Calculated properties

Within diffusion Monte Carlo on cohesion (with LDA's fixed nodes), monoclinic Rb3BP2 (C2/c) is found to have a cohesive energy E_coh from diffusion quantum Monte Carlo of 3.08 eV per atom. Within diffusion Monte Carlo on cohesion (with LDA's fixed nodes), (C4H4N2)(C2I2) (P-1) is found to have a cohesive energy E_coh from diffusion quantum Monte Carlo of 4.52 eV per atom. Within diffusion Monte Carlo on cohesion (with LDA's fixed nodes), trigonal CsAsTeO6 (P312) is found to have a cohesive energy E_coh from diffusion quantum Monte Carlo of 3.83 eV per atom. Within diffusion Monte Carlo on cohesion (with LDA's fixed nodes), tetragonal Cs3Mg2F7 (I4/mmm) is found to have a cohesive energy E_coh from diffusion quantum Monte Carlo of 4.38 eV per atom. Within diffusion Monte Carlo on cohesion (with LDA's fixed nodes), Ca2H3Cl (P-3m1) is found to have a cohesive energy E_coh from diffusion quantum Monte Carlo of 3.19 eV per atom. orthorhombic CaY2BeO5 (Pnma) was studied in diffusion Monte Carlo on cohesion (with LDA's fixed nodes), where its cohesive energy E_coh from diffusion quantum Monte Carlo equals 6.54 eV per atom. Within diffusion Monte Carlo on cohesion (with LDA's fixed nodes), tetragonal Ca5TeS4 (I4/mmm) is found to have a cohesive energy E_coh from diffusion quantum Monte Carlo of 4.57 eV per atom. Within diffusion Monte Carlo on cohesion (with LDA's fixed nodes), triclinic AsTeSe2 (P1) is found to have a cohesive energy E_coh from diffusion quantum Monte Carlo of 2.59 eV per atom. triclinic Ba3Al3N5 (P-1) was studied in diffusion Monte Carlo on cohesion (with LDA's fixed nodes), where its cohesive energy E_coh from diffusion quantum Monte Carlo equals 4.86 eV per atom. Within diffusion Monte Carlo on cohesion (with LDA's fixed nodes), Ca3SbN (Pm-3m) is found to have a cohesive energy E_coh from diffusion quantum Monte Carlo of 3.84 eV per atom. rock-salt CaO (Fm-3m) was studied in diffusion Monte Carlo on cohesion (with LDA's fixed nodes), where its cohesive energy E_coh from diffusion quantum Monte Carlo equals 5.51 eV per atom. When it is measured, the cohesive energy is 5.5 eV per atom (from formation heats). Within diffusion Monte Carlo on cohesion (with LDA's fixed nodes), hexagonal SrP (P-62m) is found to have a cohesive energy E_coh from diffusion quantum Monte Carlo of 3.68 eV per atom. Within diffusion Monte Carlo on cohesion (with LDA's fixed nodes), rocksalt BaS (Fm-3m) is found to have a cohesive energy E_coh from diffusion quantum Monte Carlo of 4.89 eV per atom. When BaS (Fm-3m) is measured, the cohesive energy is 217.6 kcal/mol (experimental atomization energy per formula unit). Within diffusion Monte Carlo on cohesion (with LDA's fixed nodes), tetragonal Li2SrSiTe4 (I-42m) is found to have a cohesive energy E_coh from diffusion quantum Monte Carlo of 3.46 eV per atom. monoclinic Cs2Ca2TeO6 (C2/m) was studied in diffusion Monte Carlo on cohesion (with LDA's fixed nodes), where its cohesive energy E_coh from diffusion quantum Monte Carlo equals 4.25 eV per atom. Within diffusion Monte Carlo on cohesion (with LDA's fixed nodes), rhombohedral SiAs (R3m) is found to have a cohesive energy E_coh from diffusion quantum Monte Carlo of 3.84 eV per atom. Within diffusion Monte Carlo on cohesion (with LDA's fixed nodes), triclinic CsHS2O7 (P-1) is found to have a cohesive energy E_coh from diffusion quantum Monte Carlo of 4.04 eV per atom. triclinic Sr2Sc2(B2O5)(BO3)2 (P-1) was studied in diffusion Monte Carlo on cohesion (with LDA's fixed nodes), where its cohesive energy E_coh from diffusion quantum Monte Carlo equals 6.74 eV per atom. Within diffusion Monte Carlo on cohesion (with LDA's fixed nodes), monoclinic Mg2Si5N8 (Cc) is found to have a cohesive energy E_coh from diffusion quantum Monte Carlo of 5.676 eV per atom. Within diffusion Monte Carlo on cohesion (with LDA's fixed nodes), monoclinic Mg3Se2S (Cc) is found to have a cohesive energy E_coh from diffusion quantum Monte Carlo of 3.69 eV per atom. Within diffusion Monte Carlo on cohesion (with LDA's fixed nodes), tetragonal SrBe2N2 (I4/mcm) is found to have a cohesive energy E_coh from diffusion quantum Monte Carlo of 4.85 eV per atom. tetragonal CaBeSi2As4 (I-4) was studied in diffusion Monte Carlo on cohesion (with LDA's fixed nodes), where its cohesive energy E_coh from diffusion quantum Monte Carlo equals 3.49 eV per atom. hexagonal K2S2 (P-62m) was studied in diffusion Monte Carlo on cohesion (with LDA's fixed nodes), where its cohesive energy E_coh from diffusion quantum Monte Carlo equals 3.00 eV per atom. Within diffusion Monte Carlo on cohesion (with LDA's fixed nodes), Ba2Sc2O5 (Ima2) is found to have a cohesive energy E_coh from diffusion quantum Monte Carlo of 6.11 eV per atom. Na6(SO4)2ClF (Fm-3m) was studied in diffusion Monte Carlo on cohesion (with LDA's fixed nodes), where its cohesive energy E_coh from diffusion quantum Monte Carlo equals 4.12 eV per atom. chalcopyrite AgGaTe2 was studied in diffusion Monte Carlo on cohesion (with LDA's fixed nodes), where its cohesive energy E_coh from diffusion quantum Monte Carlo equals 3.01 eV per atom. Experimentally, AgGaTe2 (I-42d) has a cohesive energy of 2.81 eV per atom (heat of atomization). cubic CdSc2O4 (Fd-3m) was studied in diffusion Monte Carlo on cohesion (with LDA's fixed nodes), where its cohesive energy E_coh from diffusion quantum Monte Carlo equals 5.95 eV per atom. tetragonal K2TeBr4 (I4/mmm) was studied in diffusion Monte Carlo on cohesion (with LDA's fixed nodes), where its cohesive energy E_coh from diffusion quantum Monte Carlo equals 2.68 eV per atom. trigonal CaMg2Sb2 (P-3m1) was studied in diffusion Monte Carlo on cohesion (with LDA's fixed nodes), where its cohesive energy E_coh from diffusion quantum Monte Carlo equals 2.89 eV per atom. Within diffusion Monte Carlo on cohesion (with LDA's fixed nodes), orthorhombic NH4CaCl3 (Pmc2_1) is found to have a cohesive energy E_coh from diffusion quantum Monte Carlo of 3.62 eV per atom. Within diffusion Monte Carlo on cohesion (with LDA's fixed nodes), tetragonal Na2BaSiS4 (I-42m) is found to have a cohesive energy E_coh from diffusion quantum Monte Carlo of 4.14 eV per atom. Within diffusion Monte Carlo on cohesion (with LDA's fixed nodes), NaSrP (P-62m) is found to have a cohesive energy E_coh from diffusion quantum Monte Carlo of 3.01 eV per atom.